Crystal; Space group; Theory; Bandgap (r2SCAN, SOC not included) [eV]; experimental value
La3Ag3Sb4; I-43d; r2SCAN; 0.68; -
NaAu3ZrSe4; P-43m; r2SCAN; 0.38; -
Ag2InAlSe4; I-4; r2SCAN; 1.07; -
K5TlCl6; C2/m; r2SCAN; 4.97; -
AgPdSbO4; Imma; r2SCAN; 0.43; -
HfTi2S6; P-31m; r2SCAN; 0.53; -
K4OBrCl; Cmcm; r2SCAN; 1.38; -
YAuO2; R-3m; r2SCAN; 3.02; -
LaGaSe2; Pm; r2SCAN; 0.77; -
KLiPbS2; C2/m; r2SCAN; 2.16; -
Ta4Ni5Sn5; I-4; r2SCAN; 0.63; -
NiAs-type BaO; P63/mmc; r2SCAN; 2.90; BaO (cubic, Fm-3m): band gap 3.8 eV (300 K)